Task: estimate the LAK ΔSCF on r2SCAN geometries result for a Zr atom (bonded to 6 O at 2.07 to 2.24 Å and 1 N at 2.71 Å; 2.7 Å into the amorphous ZrO2 from the electrode's outer plane) in a stack of amorphous ZrO2 between TiN(001) electrodes with 5.2 more O per nm² (remark: atoms' shifts narrowly missed their lab check; one small model of the interface; a final state screened by an electron from the metal, up to 1 eV under the poorly screened one; the oxide's binding energies are probably too high).
Answer: Zr 3d BE shift vs. ZrF₄(g) (solid from E_F, gas from E_vac) -8.83 eV

Task: estimate the LAK ΔSCF on r2SCAN geometries result for a Zr atom (bonded to 6 O at 2.06 to 2.14 Å; 5.0 Å into the amorphous ZrO2 from the electrode's outer plane) in a stack of Pt(111)/a-ZrO₂/Pt(111) (remark: atoms' shifts narrowly missed their lab check; one small model of the interface; the oxide's binding energies are probably too high).
Answer: Zr 3d BE shift vs. ZrF₄(g) (solid from E_F, gas from E_vac) -9.83 eV